Computed values

We ran binary-encounter-Bethe (BEB) theory on G0W0 levels//ωB97X-D3(BJ) on gaseous HfF2Cl2 (name: dichlorodifluorohafnium) (remark: not checked against measurements) and found that its total cross section for ionization by electron impact at 15 eV is 0.918 Å², its total cross section for ionization by electron impact at 20 eV is 3.66 Å², its total cross section for ionization by electron impact at 30 eV is 7.64 Å², its total cross section for ionization by electron impact at 50 eV is 11.1 Å², its total cross section for ionization by electron impact at 70 eV is 12.1 Å² and its total cross section for ionization by electron impact at 100 eV is 12.1 Å².